First-principles data

Compound	Case	Method	Remark	Result
the aqueous cleavage of the Si-N bond of Si(NH2)3-NHBH2 (a cluster model of SiBN) by HF2⁻	3 further explicit waters, etchant at 1 mol/L, associative path	PBE0-D3(BJ)/SMD//B3LYP-D4	this method missed its lab check; the change with temperature is unreliable; probably overstates the barrier, as another protonated group would leave first; a lower path may exist; ωB97M-V's Si-N barriers are far below those from measured etch rates	log10 k (Eyring, per bond, k in s⁻¹, 80 °C, 1 M etchant) -0.6
the aqueous cleavage of the Si-O bond of Si(NHSiH3)2(OH)-OSiH3 (a cluster model of silicon oxynitride) by water (helped by H3PO4)	3 further explicit waters, etchant at 1 mol/L, associative path	ωB97M-V/C-PCM//B3LYP-D4	this method missed its lab check; the change with temperature is unreliable	log10 k (Eyring, per bond, k in s⁻¹, 80 °C, 1 M etchant) 0.5; log10 k (Eyring, per bond, k in s⁻¹, 160 °C, 1 M etchant) 0.8
the aqueous oxidation of the Si-Ge bond of Si(GeH3)2F-GeH3 (a cluster model of SiGe) by H2O2	3 further explicit waters, etchant at 1 mol/L, multistep oxidation	r²SCAN-D4/SMD//B3LYP-D4	this method missed its lab check; the change with temperature is unreliable; ωB97M-V's barriers for Ge and SiGe are far above those from measured etch rates	log10 k (Eyring, per bond, k in s⁻¹, 80 °C, 1 M etchant) 3.3
aqueous cleavage of the Sn-O bond of Sn(OH)3-OZn(OH)(H2O)2 (a cluster model of an oxide of In, Ga, Zn or Sn, such as IGZO or ITO) by OH⁻	hydrolysis in 1 M etchant with 3 extra explicit solvent waters	PBE0-D3(BJ)/SMD//B3LYP-D4	this method missed its lab check; the change with temperature is unreliable; the metal has fewer neighbors than in many solids, so may react far more easily than its film; the metal may hold too few waters; ωB97M-V's barriers on metals are below measured ones; forms with a further bridge, which can be much lower, were left out	log10 k (Eyring, per bond, k in s⁻¹, 80 °C, 1 M etchant) 5.4
breaking of the Si-C bond by H2O attack on Si(OSiH₃)₃-CH₃ (a molecular model of low-k organosilicate) in aqueous media	neat H₂O, associative path, 3 added explicit H₂O	LC-ωPBE-D3(BJ)/SMD//B3LYP-D4	this method missed its lab check; the change with temperature is unreliable	lg(k/s⁻¹) per bond from Eyring theory in pure H2O at 80 °C -19.1; lg(k/s⁻¹) per bond from Eyring theory in pure H2O at 160 °C -15.1
HF₂⁻-mediated Zr–O bond cleavage in the Zr(OH)₃-OSi(OH)₃ cluster model of zirconium silicate in aqueous solution	microsolvated by 3 extra waters, 1 mol/L etchant, metal binds the entering ligand first	r²SCAN-D4/SMD//B3LYP-D4	this method missed its lab check; the change with temperature is unreliable; the metal has fewer neighbors than in many solids, so may react far more easily than its film; the metal may hold too few waters; ωB97M-V's barriers on metals are below measured ones; forms with a further bridge, which can be much lower, were left out	log10 k (Eyring, per bond, k in s⁻¹, 80 °C, 1 M etchant) 5.6
reaction with liquid water that breaks the Ge–N bond in a Ge(OH)₃-NHGe(OH)₃ cluster representing the oxidized surface of germanium nitride	neat H₂O, associative path, 3 added explicit H₂O	LC-ωPBE-D3(BJ)/SMD//B3LYP-D4	this method missed its lab check; the change with temperature is unreliable	lg(k/s⁻¹) per bond from Eyring theory in pure H2O at 80 °C 1.3; lg(k/s⁻¹) per bond from Eyring theory in pure H2O at 160 °C 1.7
wet-chemical oxidation of the Si-H bond in a Si(GeH₃)₂(OH)-H cluster representing SiGe by aqueous HO₂⁻	multistep oxidation in 1 M etchant with 3 extra explicit solvent waters	ωB97M-V/C-PCM//B3LYP-D4	this method missed its lab check; the change with temperature is unreliable; probably too high, as this functional overestimates saddles with a long O-O bond	log10 k (Eyring, per bond, k in s⁻¹, 80 °C, 1 M etchant) 2.3
splitting of the silicon–oxygen bond in SiF₃-OB(OH)₃⁻, a molecular model of borosilicate glass, on reaction with H₃PO₄ in water	3 extra explicit H2O, [etchant] = 1 M, associative pathway	PBE0-D3(BJ)/SMD//B3LYP-D4	this method missed its lab check; the change with temperature is unreliable	log10 k (Eyring, per bond, k in s⁻¹, 80 °C, 1 M etchant) 8.0; log10 k (Eyring, per bond, k in s⁻¹, 160 °C, 1 M etchant) 6.7
silicon–chlorine bond hydrolysis in SiCl₂(OH)-Cl by liquid water	neat H₂O, associative path, 3 added explicit H₂O	r²SCAN-D4/SMD//B3LYP-D4	this method missed its lab check; the change with temperature is unreliable	lg(k/s⁻¹) per bond from Eyring theory in pure H2O at 80 °C 6.5; lg(k/s⁻¹) per bond from Eyring theory in pure H2O at 160 °C 6.3
the aqueous oxidation of the Ge-Ge bond of GeH2(GeH3)-GeH3 (a cluster model of germanium) by HO2⁻	3 further explicit waters, etchant at 1 mol/L, one-step oxidation	ωB97M-V/C-PCM//B3LYP-D4	this method missed its lab check; the change with temperature is unreliable; probably too high, as this functional overestimates saddles with a long O-O bond; ωB97M-V's barriers for Ge and SiGe are far above those from measured etch rates	log10 k (Eyring, per bond, k in s⁻¹, 80 °C, 1 M etchant) -5.3
Sc–O bond cleavage in Sc(OH)F(H₂O)-OSc(OH)₂(H₂O) (a cluster model of Sc₂O₃) by F⁻ in aqueous solution	microsolvated by 3 extra waters, 1 mol/L etchant, metal binds the entering ligand first	LC-ωPBE-D3(BJ)/SMD//B3LYP-D4	this method missed its lab check; the change with temperature is unreliable; the metal has fewer neighbors than in many solids, so may react far more easily than its film; the metal may hold too few waters; ωB97M-V's barriers on metals are below measured ones; forms with a further bridge, which can be much lower, were left out	log10 k (Eyring, per bond, k in s⁻¹, 80 °C, 1 M etchant) 5.3
the aqueous cleavage of the Si-As bond of SiH2(OH)-AsH2 (a cluster model of arsenic-doped silicon) by HF	3 further explicit waters, etchant at 1 mol/L, associative path	LC-ωPBE-D3(BJ)/SMD//B3LYP-D4	this method missed its lab check; the change with temperature is unreliable	log10 k (Eyring, per bond, k in s⁻¹, 80 °C, 1 M etchant) 3.4
NH₃-assisted Sn-O hydrolysis step in aqueous etching of SnO₂ (modeled by the Sn(OH)₃-OSn(OH)₃ cluster)	hydrolysis in 1 M etchant with 3 extra explicit solvent waters	ωB97M-V/C-PCM//B3LYP-D4	this method missed its lab check; the change with temperature is unreliable; the metal has fewer neighbors than in many solids, so may react far more easily than its film; the metal may hold too few waters; ωB97M-V's barriers on metals are below measured ones; forms with a further bridge, which can be much lower, were left out	log10 k (Eyring, per bond, k in s⁻¹, 80 °C, 1 M etchant) 7.1
aqueous cleavage of the Ga-O bond of Ga(OH)2(H2O)-OZn(OH)(H2O)2 (a cluster model of an oxide of In, Ga, Zn or Sn, such as IGZO or ITO) by H2O2 (keeping its O-O bond)	microsolvated by 3 extra waters, 1 mol/L etchant, metal binds the entering ligand first	ωB97M-V/C-PCM//B3LYP-D4	this method missed its lab check; the change with temperature is unreliable; the metal has fewer neighbors than in many solids, so may react far more easily than its film; the metal may hold too few waters; ωB97M-V's barriers on metals are below measured ones; forms with a further bridge, which can be much lower, were left out	log10 k (Eyring, per bond, k in s⁻¹, 80 °C, 1 M etchant) 5.2
HF attack in aqueous solution that breaks the Si–Si bond of SiHF-Si on a (100)-type edge of a ten-atom silicon cage passivated with hydrogen	3 extra explicit H2O, [etchant] = 1 M, associative pathway	r²SCAN-D4/SMD//B3LYP-D4	this method missed its lab check; the change with temperature is unreliable; B3LYP-D4 and ωB97M-V disagree, so the saddle may be misplaced	log10 k (Eyring, per bond, k in s⁻¹, 80 °C, 1 M etchant) 0.7
acid hydrolysis of the Ge–O bond in the GeO₂ cluster model Ge(OH)₂F-OGe(OH)₃ by aqueous H₃O⁺	3 extra explicit H2O, [etchant] = 1 M, associative pathway	r²SCAN-D4/SMD//B3LYP-D4	this method missed its lab check; the change with temperature is unreliable; probably too high, as the hydronium must stay beside the bond	log10 k (Eyring, per bond, k in s⁻¹, 80 °C, 1 M etchant) 4.6; log10 k (Eyring, per bond, k in s⁻¹, 160 °C, 1 M etchant) 4.0
water attack on the SiN_x model cluster Si(NH₂)₃-NHSiF₃ in the aqueous phase with rupture of the Si–N bond	neat H₂O, associative path, 3 added explicit H₂O	PBE0-D3(BJ)/SMD//B3LYP-D4	this method missed its lab check; the change with temperature is unreliable; probably overstates the barrier, as another protonated group would leave first; ωB97M-V's Si-N barriers are far below those from measured etch rates	lg(k/s⁻¹) per bond from Eyring theory in pure H2O at 80 °C -0.7; lg(k/s⁻¹) per bond from Eyring theory in pure H2O at 160 °C 0.8
aqueous cleavage of the Si-O bond of SiF2-O in the ring SiF2O(SiH2O) (a cluster model of strained SiO2) by F⁻	3 extra explicit H2O, [etchant] = 1 M, associative pathway	DLPNO-CCSD(T)/CBS//B3LYP-D4 plus ωB97M-V/SMD solvation	this method missed its lab check; the change with temperature is unreliable; rough, as its top isn't a saddle	log10 k (Eyring, per bond, k in s⁻¹, 80 °C, 1 M etchant) 5.3
OH⁻ attack on a Si(OH)₃-OSi(OH)₃ cluster representing SiO₂ with Si–O bond rupture in aqueous medium	6 extra explicit H2O, [etchant] = 1 M, associative pathway	PBE0-D3(BJ)/SMD//B3LYP-D4	this method missed its lab check; the change with temperature is unreliable	log10 k (Eyring, per bond, k in s⁻¹, 80 °C, 1 M etchant) 3.0
the aqueous oxidation of the Ge-H bond of GeH(GeH3)F-H (a cluster model of germanium) by peracetic acid	3 further explicit waters, etchant at 1 mol/L, multistep oxidation	LC-ωPBE-D3(BJ)/SMD//B3LYP-D4	this method missed its lab check; the change with temperature is unreliable; B3LYP-D4 and ωB97M-V disagree, so the saddle may be misplaced; ωB97M-V's barriers for Ge and SiGe are far above those from measured etch rates	log10 k (Eyring, per bond, k in s⁻¹, 80 °C, 1 M etchant) -11.6
HF₂⁻ attack on Ge(SiH₃)F₂–H (molecular model of SiGe) in water with rupture of the Ge–H bond	3 extra explicit H2O, [etchant] = 1 M, associative pathway	LC-ωPBE-D3(BJ)/SMD//B3LYP-D4	this method missed its lab check; the change with temperature is unreliable; ωB97M-V's barriers for Ge and SiGe are far above those from measured etch rates	log10 k (Eyring, per bond, k in s⁻¹, 80 °C, 1 M etchant) -5.7
cleavage of the Si-N bond in Si(NH₂)(OH)₂-NH₂ (a Si3N4 model cluster) by aqueous F⁻	3 extra explicit H2O, [etchant] = 1 M, associative pathway	ωB97M-V/C-PCM//B3LYP-D4	this method missed its lab check; the change with temperature is unreliable; ωB97M-V's Si-N barriers are far below those from measured etch rates	log10 k (Eyring, per bond, k in s⁻¹, 80 °C, 1 M etchant) 2.5
aqueous cleavage of the Zn-O bond of Zn(OH)(H2O)2-OSn(OH)3 (a cluster model of an oxide of In, Ga, Zn or Sn, such as IGZO or ITO) by H2O2 (keeping its O-O bond)	microsolvated by 3 extra waters, 1 mol/L etchant, metal binds the entering ligand first	PBE0-D3(BJ)/SMD//B3LYP-D4	this method missed its lab check; the change with temperature is unreliable; the metal has fewer neighbors than in many solids, so may react far more easily than its film; the metal may hold too few waters; ωB97M-V's barriers on metals are below measured ones; forms with a further bridge, which can be much lower, were left out	log10 k (Eyring, per bond, k in s⁻¹, 80 °C, 1 M etchant) 8.1
reaction in water in which HF, acting with H₃PO₄, cleaves the Si–O bond of a Si(OH)₂F-OSi(OH)₃ cluster used to model SiO₂	1 M pre-complexed etchant, +3 explicit H2O, associative route	ωB97M-V/C-PCM//B3LYP-D4	this method missed its lab check; the change with temperature is unreliable	base-10 logarithm of the per-bond Eyring rate in s⁻¹ at 80 °C and a pre-associated etchant concentration of 1 mol L⁻¹ 2.6; base-10 logarithm of the per-bond Eyring rate in s⁻¹ at 160 °C and a pre-associated etchant concentration of 1 mol L⁻¹ 2.1
aqueous oxidation of the Ge-Ge bond of GeH(SiH3)2-GeH3 (a cluster model of SiGe) by peracetic acid	extra explicit H2O: 3, etchant: 1 mol/L, mechanism: one-step oxidation	r²SCAN-D4/SMD//B3LYP-D4	this method missed its lab check; the change with temperature is unreliable; B3LYP-D4 and ωB97M-V disagree, so the saddle may be misplaced; ωB97M-V's barriers for Ge and SiGe are far above those from measured etch rates	log10 k (Eyring, per bond, k in s⁻¹, 80 °C, 1 M etchant) -3.1
the aqueous cleavage of the Si-H bond of Si(OSiH3)(SiH3)(OH)-H (a cluster model of silicon with oxygen) by water	3 further explicit waters, in pure water, associative path	ωB97M-V/C-PCM//B3LYP-D4	this method missed its lab check; the change with temperature is unreliable	lg(k/s⁻¹) per bond from Eyring theory in pure H2O at 80 °C -2.9; lg(k/s⁻¹) per bond from Eyring theory in pure H2O at 160 °C -1.6
the aqueous cleavage of the Si-O bond of SiH3-OSiH3 (a cluster model of hydrogen silsesquioxane) by HF with H3O⁺	3 further explicit waters, etchant at 1 mol/L, its parts already together, associative path	LC-ωPBE-D3(BJ)/SMD//B3LYP-D4	this method missed its lab check; the change with temperature is unreliable	base-10 logarithm of the per-bond Eyring rate in s⁻¹ at 80 °C and a pre-associated etchant concentration of 1 mol L⁻¹ 3.2
the aqueous cleavage of the Si-H bond of SiH(SiH3)2-H (a cluster model of silicon) by NH3	3 further explicit waters, etchant at 1 mol/L, direct path with no adduct	ωB97M-V/C-PCM//B3LYP-D4	this method missed its lab check; the change with temperature is unreliable; rough, as its top isn't a saddle	log10 k (Eyring, per bond, k in s⁻¹, 80 °C, 1 M etchant) -13.5
B–O bond cleavage in BF₂-OSi(OH)₃ (a borosilicate glass cluster model) by HF in aqueous solution	3 extra explicit H2O, [etchant] = 1 M, associative pathway	ωB97M-V/C-PCM//B3LYP-D4	this method missed its lab check; the change with temperature is unreliable; rough, as its top isn't a saddle	log10 k (Eyring, per bond, k in s⁻¹, 80 °C, 1 M etchant) 1.1
GeH(SiH₃)F-SiH₃ + CH3C(O)OOH reaction in water (Ge-Si bond oxidation, cluster model of SiGe)	multistep oxidation in 1 M etchant with 3 extra explicit solvent waters	r²SCAN-D4/SMD//B3LYP-D4	this method missed its lab check; the change with temperature is unreliable; ωB97M-V's barriers for Ge and SiGe are far above those from measured etch rates	log10 k (Eyring, per bond, k in s⁻¹, 80 °C, 1 M etchant) 2.5
H₃O⁺-promoted hydrolysis of the Si–Cl bond of SiCl₃-Cl in aqueous acid	3 extra explicit H2O, [etchant] = 1 M, associative pathway	ωB97M-V/C-PCM//B3LYP-D4	this method missed its lab check; the change with temperature is unreliable; probably too high, as the hydronium must stay beside the bond	log10 k (Eyring, per bond, k in s⁻¹, 80 °C, 1 M etchant) -3.9; log10 k (Eyring, per bond, k in s⁻¹, 160 °C, 1 M etchant) -2.7